Computed values

formula & space group & case & theory & result \\
\hline
MgZn4Se4Te & Imm2 & (010) surface, 8.2 Å film & HSEsol & computed band gap 2.54 eV \\
Ir2S3 (iridium(III) sulfide) & Pbcn, no. 60 & Pb_Ir, 1 in 16 & hybrid DFT (HSE06) & substitution energy 3.21 eV \\